Crystal, System, Method, on-site IFC of Ga (softest axis) [eV/Å²], Intermediate principal value of the onsite force-constant tensor Φii of the gallium atom [eV/Å²], on-site force constant of Ga along the stiffest direction [eV/Å²]
4H-silicon carbide, "gallium atom occupying a carbon lattice site, 4H host, defect with net charge -1 on the hexagonal carbon lattice site", PBEsol, 22.8, 24.1, 24.1